Crystal	Case	Theory	Remark	Maximum recoil energy of any F target atom [eV]
amorphous SiO$_2$ with fluorine, reconstructed	one impact of a neutral 25 eV Ar atom, normal incidence, aim point 0.1 Å from the highest-lying Si, line–atom distances 0.89 Å (F, 0.8 Å above top) and 0.10 Å (Si, 0.4 Å below top), 0 K slab	r²SCAN molecular dynamics	one trajectory, not a mean; a learned potential made the glass	10.95